compound & space group & method & elastic shear modulus [GPa] & E [GPa] \\
\hline
weberite-type U2Ba2O7 & - & r²SCAN+U & 54 & 138 \\
AgBS2 & I-42d & r2SCAN & 27 & 73 \\
LaBaC4 & I4_1/amd & r2SCAN & 28 & 74 \\
zinc cobaltite & P2/m & r2SCAN & 81 & 210 \\
Ca3GeCl3 & Pm-3m & PBEsol & 20 & 50 \\
Al5CuTiHf & Pmm2 & r2SCAN & 89 & 215 \\
NbSc3N4 & Pm-3m & r2SCAN & 184 & 441 \\
Fe3Mn5Si16 & P4/mmm & r2SCAN & 127 & 312 \\
CuTiO3 & Ibca & r²SCAN+U & 76 & 201 \\
Fe2MgF6 & Pnnm & r²SCAN+U & 21 & 51 \\
scandium disilicide & Cmcm & r2SCAN & 74 & 175 \\
ordered In0.8Ga0.2Pb & P4/m & r2SCAN & 5 & 16 \\
GeSi2O6 & C2/c & r2SCAN & 32 & 69 \\
Ir3VMg2 & P4/mmm & r2SCAN & 90 & 232 \\
Re2TaTi & R-3m & PBEsol & 125 & 326 \\
In2Pb2S5 & C2/m & r2SCAN & 18 & 46 \\
Sc4YO & Cmcm & r2SCAN & 42 & 105 \\
Co4FeMn & P3m1 & r2SCAN & 107 & 269 \\
MoTa & Imma & r2SCAN & 82 & 221 \\
kyanite-type Al2GeO5 & - & r2SCAN & 114 & 281 \\
Th3Al2Be3O12 & Ia-3d & r2SCAN & 111 & 279 \\
BaLaScZrO6 & Pmc21 & r2SCAN & 86 & 219 \\
Y3Ga3Cr2O12 & Ia-3d & r²SCAN+U & 89 & 228 \\
GaAl6Sb7 & R3m & r2SCAN & 33 & 82 \\